Computed values

Within harmonic transition-state theory on r²SCAN+rVV10//rev-vdW-DF2, the reaction Al(N(CH3)2)Cl2* → AlCl2* + N(CH3)2* on Al-terminated RuAl(100) (remark: the same calculation in rev-vdW-DF2 missed its lab check on barriers) is found to have a log10 of the rate constant of the forward reaction in s⁻¹ at 200 °C of -1.7, a log10 of the rate constant of the forward reaction in s⁻¹ at 300 °C of 1.0, a log10 of the rate constant of the forward reaction in s⁻¹ at 400 °C of 2.9, a log10 of the reverse rate constant in s⁻¹ at 300 °C, per site at unit coverages of 11.9 and a log10 of the reactive sticking probability at 300 °C of 0.0.
the Al(CH3)2Br* → Al(CH3)2* + Br* step on the Al-terminated γ-TiAl(110) slab was studied in harmonic transition-state theory on RPBE//rev-vdW-DF2, where its log10 of the rate constant of the forward reaction in s⁻¹ at 200 °C equals 11.0, its log10 of the rate constant of the forward reaction in s⁻¹ at 300 °C equals 11.2, its log10 of the rate constant of the forward reaction in s⁻¹ at 400 °C equals 11.4 and its log10 of the reactive sticking probability at 300 °C equals -2.6.
Within harmonic transition-state theory on RPBE//rev-vdW-DF2, *Ir(CH2CHCH2)(CO)3 + *O → *Ir(CH2CHCH)(CO)3 + *OH on Ir(211) (remark: the barrier may be far too high, as the path may not begin at the reactant's lowest pose; further bonds break past the saddle) is found to have a log10(kf/s⁻¹) at 200 °C, per site at unit coverages of -9.1, a log10(kf/s⁻¹) at 300 °C, per site at unit coverages of -5.2, a log10(kf/s⁻¹) at 400 °C, per site at unit coverages of -2.5 and a log10 of the reverse rate constant in s⁻¹ at 300 °C, per site at unit coverages of -12.3.
Within harmonic transition-state theory on rev-vdW-DF2, CH3NC(CH3)NC(a) → CH3CNCH3(a) + CN(a), RhAl(110), Al/Rh termination (remark: this method missed its lab check on barriers) is found to have a log10 of the rate constant of the forward reaction in s⁻¹ at 200 °C of 4.3, a log10 of the rate constant of the forward reaction in s⁻¹ at 300 °C of 5.7 and a log10 of the rate constant of the forward reaction in s⁻¹ at 400 °C of 6.6.
the reaction star-C4* → CCC* + C* on Al-terminated Al3Ta(110) (star-C4: three bare carbon atoms around a fourth) was studied in harmonic transition-state theory on RPBE//rev-vdW-DF2, where its log10 of the rate constant of the forward reaction in s⁻¹ at 200 °C equals 1.6, its log10 of the rate constant of the forward reaction in s⁻¹ at 300 °C equals 3.7, its log10 of the rate constant of the forward reaction in s⁻¹ at 400 °C equals 5.1 and its log10 of the reverse rate constant in s⁻¹ at 300 °C, per site at unit coverages equals -0.7.
Within harmonic transition-state theory on optB88-vdW//rev-vdW-DF2, the reaction Ru(Me-amd)2* + H* → Ru(Me-amd)* + HMe-amd* on Ru(10-15) (HMe-amd: N,N'-dimethylacetamidine, Me-amd: N,N'-dimethylacetamidinate) (remark: the same calculation in rev-vdW-DF2 missed its lab check on barriers; the barrier may be far too high, as the path may not begin at the reactant's lowest pose) is found to have a log10(kf/s⁻¹) at 200 °C, per site at unit coverages of -1.4, a log10(kf/s⁻¹) at 300 °C, per site at unit coverages of 1.2 and a log10(kf/s⁻¹) at 400 °C, per site at unit coverages of 3.1.
Within harmonic transition-state theory on rev-vdW-DF2, the splitting of surface-bound CH3NCH2 into surface-bound CH2NCH2 and one hydrogen adatom on the molybdenum/silicon-terminated (110) face of tetragonal MoSi2 (remark: this method missed its lab check on barriers) is found to have a log10 of the rate constant of the forward reaction in s⁻¹ at 200 °C of 4.7, a log10 of the rate constant of the forward reaction in s⁻¹ at 300 °C of 6.2, a log10 of the rate constant of the forward reaction in s⁻¹ at 400 °C of 7.2, a log10 of the reverse rate constant in s⁻¹ at 300 °C, per site at unit coverages of 8.7 and a log10 of the reactive sticking probability at 300 °C of 0.0.
Within harmonic transition-state theory on rev-vdW-DF2, *CH3CH + *O → *CH3C + *OH on Mo(110) (remark: this method missed its lab check on barriers) is found to have a log10(kf/s⁻¹) at 200 °C, per site at unit coverages of 2.2, a log10(kf/s⁻¹) at 300 °C, per site at unit coverages of 4.1, a log10(kf/s⁻¹) at 400 °C, per site at unit coverages of 5.5 and a log10 of the reverse rate constant in s⁻¹ at 300 °C, per site at unit coverages of 6.7.